1. initially bare amorphous InGaZnO4, then modified (added HCl: 6.0 per nm²), recoil ejection of Cl from the surface, kick along the outward normal to the Cl atom, which has 1 Cl-Zn bond to the surface and lies 0.59 Å below the highest atom, 1.16 nm² cell at 0 K, one trajectory after a recoil of 5.093 eV: r²SCAN molecular dynamics (remark: a learned potential made the glass) spin moment inside the atomic spheres of the chlorine at 10.3 fs 0.00 Bohr magnetons, spin moment inside the atomic spheres of the chlorine at 20.8 fs 0.00 Bohr magnetons, spin moment inside the atomic spheres of the chlorine at 32.8 fs 0.00 Bohr magnetons, spin moment inside the atomic spheres of the chlorine at 46.3 fs 0.00 Bohr magnetons, spin moment inside the atomic spheres of the chlorine at 62.8 fs 0.00 Bohr magnetons, spin moment inside the atomic spheres of the chlorine at 80.8 fs 0.24 Bohr magnetons
2. initially clean Cu(110) with 16.7 Cl atoms added per nm², recoil ejection of Cl from the surface, Cl atom 2.61 Å below the topmost atom, with 2 Cl-Cu bonds to the surface, 5.866 eV recoil along the outward surface normal, 0.72 nm² cell, 0 K, single trajectory: r²SCAN molecular dynamics spin moment inside the atomic spheres of the chlorine at 77.76 fs 0.00 Bohr magnetons, spin moment inside the atomic spheres of the chlorine at 91.66 fs 0.00 Bohr magnetons, spin moment inside the atomic spheres of the chlorine at 110.13 fs 0.35 Bohr magnetons, spin moment inside the atomic spheres of the chlorine at 130.1 fs 0.41 Bohr magnetons, spin moment inside the atomic spheres of the chlorine at 147.74 fs 0.41 Bohr magnetons
3. initially bare cubic TaN(100), then modified (added Cl: 7.8 per nm²), recoil ejection of Cl from the surface, kick along the outward normal to the Cl atom, which has 1 Cl-Ta bond to the surface and is outermost, 0.77 nm² cell at 0 K, one trajectory after a recoil of 4.227 eV: r²SCAN molecular dynamics spin moment inside the atomic spheres of the chlorine at 13.02 fs 0.00 Bohr magnetons, spin moment inside the atomic spheres of the chlorine at 24.98 fs 0.00 Bohr magnetons, spin moment inside the atomic spheres of the chlorine at 41.73 fs 0.15 Bohr magnetons, spin moment inside the atomic spheres of the chlorine at 64.18 fs 0.31 Bohr magnetons, spin moment inside the atomic spheres of the chlorine at 89.45 fs 0.42 Bohr magnetons
4. Cl/Si(111) with one Cl atop every surface Si atom, recoil ejection of Cl from the surface, kick 50° from the outward normal at a random open azimuth to the outermost Cl, which has 1 Cl-Si bond to the surface, 1.15 nm² cell at 0 K, single trajectory after a 6.139 eV recoil: r²SCAN molecular dynamics spin moment inside the atomic spheres of the chlorine at 16.07 fs 0.00 Bohr magnetons, spin moment inside the atomic spheres of the chlorine at 39.5 fs 0.00 Bohr magnetons, spin moment inside the atomic spheres of the chlorine at 69.51 fs 0.38 Bohr magnetons, spin moment inside the atomic spheres of the chlorine at 100.42 fs 0.49 Bohr magnetons, spin moment inside the atomic spheres of the chlorine at 128.14 fs 0.52 Bohr magnetons, spin moment inside the atomic spheres of the chlorine at 155.96 fs 0.49 Bohr magnetons